1. YScInN3 (P3m1), Pb substituting for In, 1 in 4: PET-OMat-S+D3(BJ) (machine-learned potential) ΔE_sub 2.14 eV